DFT results

Q: What does revPBE+D3(BJ) give for the (100) surface of NaBiS2 (Fdd2) (6.1 Å film)?
A: The ionization energy is 4.76 eV.

Q: What does DFT (LDA) give for a sheet of WSeTe (P63mc) (2 layers) (remark: doubtful)?
A: The ionization energy is 4.34 eV.

Task: estimate the PBE+D3 result for the (0001) face of ordered Si0.5Sn0.5 (#194) (20.7-Å-thick slab passivated with hydrogen).
Answer: ionization energy 4.55 eV

Task: estimate the HSE06@PBE result for the (0001) surface of alpha-quartz SiO2 (P3221) (9.1 Å film).
Answer: ionization energy 9.76 eV
Experimentally, SiO2 (amorphous) has an ionisation energy of 9.4 eV.

Task: estimate the PBEsol+D3 result for a 2D slab of ordered SnS0.5Se1.5 (#6) (layer count 1) (remark: doubtful).
Answer: ionization energy 6.01 eV

Task: estimate the DFT (PBE) result for the (10-10) face of wurtzite aluminum arsenide (17.4 Å thin film).
Answer: ionization energy 5.31 eV
As measured, AlAs (F-43m) has an ionisation energy of 6 eV.

Task: estimate the revPBE+D3 result for a 2D slab of BiSbTe3 (#160) (2-layer stack).
Answer: ionization energy 4.78 eV

Task: estimate the DFT (r2SCAN) result for the (110) face of CsCl-type cesium iodide (12.7 Å thin film).
Answer: ionization energy 5.17 eV
Measurements on CsI (Pm-3m) find an ionisation energy of 6.45 eV (photoelectric threshold).